When a top Sn atom (originally bonded to 5 O and 1 F) carrying 1 tfac (the surface has 1 F fewer; tfac = trifluoroacetylacetonate) on fluorinated rutile SnO₂(110) surface with F coverage of 9.3 nm⁻² (surface area of 1.29 nm² per cell) is calculated with r2SCAN+rVV10 (remark: sensitive to the slab's thickness), the Bader charge of the Sn atom is 2.64 e, the overall QTAIM (Bader) charge of the ligands is -0.57 e, the outward displacement of the Sn atom is -0.05 Å, the shortest surface bond of the Sn atom is 2.05 Å and the number of bonds anchoring the tin atom to the surface that remain is 5.